Simulation summary

## MgO, C at the O position (C_{O}), net spin 1 μB at charge +3 and 2 μB at charge +2, in a metastable form at charge +2
DD-r²SCAN results
remark: it has rearranged away from the named sites; one charge is never the lowest (negative U); such barriers missed their lab check, and real ones can be far lower
Marcus barrier height for electron trapping at the defect with charge +3: 0.49 eV
Marcus hole-capture barrier, q = +2: 1.74 eV

## GaN, complex formed by Ge at the Ga position and F at the N position (Ge_{Ga}–F_{N}), net spin 1 μB at charge +2 and 0 μB at charge +1
DD-r²SCAN results
remark: one charge is never the lowest (negative U); the pair isn't bound at some charges; such barriers missed their lab check, and real ones can be far lower
Marcus barrier height for electron trapping at the defect with charge +2: 0.23 eV
classical hole capture barrier at charge +1 from the configuration coordinate diagram: 0.14 eV
Marcus hole-capture barrier, q = +1: 0.11 eV

## anatase TiO2, Cu at the Ti position (Cu_{Ti}), net spin 5 μB at charge +2 and 4 μB at charge +1
HISS results
remark: the same atoms are lower as another defect; a lower electronic state was found; a real capture probably passes through an excited state; such barriers missed their lab check, and real ones can be far lower
Marcus barrier height for electron trapping at the defect with charge +2: 0.93 eV

## Si, complex formed by a substitutional B impurity and a substitutional Au impurity (B_{Si}–Au_{Si}), net spin 1 μB at charge +1 and 2 μB at charge 0
HISS results
remark: the spin is unsure; such barriers missed their lab check, and real ones can be far lower
Marcus barrier height for electron trapping at the defect with charge +1: 2.27 eV
Marcus hole-capture barrier, q = 0: 0.11 eV

## beta-Si3N4 (space group P6_3/m, #176), complex formed by Ge at the Si position and C at the Si position (Ge_{Si}–C_{Si}), net spin 0 μB at charge -2 and 1 μB at charge -3, in a metastable form at charge -2
HISS results
remark: one charge is never the lowest (negative U); one vibration describes it poorly; the carrier changes its orbital on the way; from an extrapolated curve; such barriers missed their lab check, and real ones can be far lower
Marcus barrier height for electron trapping at the defect with charge -2: 0.30 eV

## α-Al2O3 (space group R-3c), Ag on Al's site, net spin 1 μB at charge +1 and 2 μB at charge 0
DD-r²SCAN results
remark: such barriers missed their lab check, and real ones can be far lower
Marcus hole-capture barrier, q = 0: 0.14 eV

## bixbyite In2O3, Te at the O position (Te_{O}), net spin 0 μB at charge +6 and 1 μB at charge +5, in a metastable form at charge +6
r2SCAN meta-GGA results
remark: it has rearranged away from the named sites; a lower state was found; one charge is never the lowest (negative U); an unsure charge correction; one vibration describes it poorly; the host also self-traps holes; from an extrapolated curve; such barriers missed their lab check, and real ones can be far lower
Marcus hole-capture barrier, q = +5: 0.15 eV

## hexagonal La2O3 (space group P-3m1, #164), Co at the La position (Co_{La}), net spin 6 μB at charge +2 and 5 μB at charge +1
DD-r²SCAN results
remark: the same atoms are lower as another defect; the spin is unsure; the host also self-traps holes; such barriers missed their lab check, and real ones can be far lower
Marcus hole-capture barrier, q = +1: 0.00 eV